NiTe4Y5 (space group I4/m, #87)
functional: MACE-MPA-0 (machine-learned potential)
volume: 28.4 Å³/atom

AlTi2W (space group P4/mmm, #123)
functional: PBEsol
Debye temperature ΘD from the average sound velocity: 413.6 K

AlAs3Ga2 (space group C222, #21)
functional: HSE06
calculated Eg: 1.78 eV

ordered Cs0.5Na0.5BiTi2O6 (space group Amm2, #38), biaxially strained by -1% in the (001) plane
functional: PBEsol
me*: 0.53 mₑ

Mo2Se8TaTi (space group P-6m2, #187)
functional: r2SCAN+rVV10
formation enthalpy: -0.88 eV per atom

Nb (space group Fd-3m)
functional: SevenNet-l3i5 (machine-learned potential)
GH: 35.08 GPa
Young's modulus (Voigt–Reuss–Hill average): 99.14 GPa
second-order elastic constant C11: 223.4 GPa
second-order elastic constant C12: 173.3 GPa
second-order elastic constant C44: 43.92 GPa
Poisson's ratio (Hill): 0.413
experiment: Nb (Im-3m): Young's modulus = 105 GPa (293 K, isotropic aggregate), Poisson's ratio = 0.397 (293 K, isotropic aggregate); Nb (bcc, Im-3m): shear modulus = 37.5 GPa (polycrystal, 298 K)

CuO3Sr2 (space group Immm, #71), biaxially strained by +3% in the (100) plane
functional: BEEF-vdW
mean density of states in a window of roughly ±0.2 eV centred on EF: 0.138 states/eV per atom
strain energy per atom: 18.24 meV atom⁻¹
mean in-plane normal stress in the tension-positive convention: 6.228 GPa

Hg6S4SeTe (space group Cm, #8)
functional: r2SCAN
formation enthalpy: -0.21 eV per atom

In7NSb6 (space group R3m, #160)
functional: r2SCAN
mean density of states in a window of roughly ±0.4 eV centred on EF: 0.122 states/eV per atom

Ag2Cu4Au3Sn3 (space group P3m1)
functional: PBEsol
volume: 16.7 Å³/atom

AlO4W (space group Cmmm, #65)
functional: PBEsol
mean density of states in a window of roughly ±0.4 eV centred on EF: 0.180 states/eV per atom
ΔE relative to the P21/c configuration: -89.70 meV atom⁻¹

BaAuZn2Si (space group I4mm)
functional: PBEsol
formation enthalpy: -0.43 eV per atom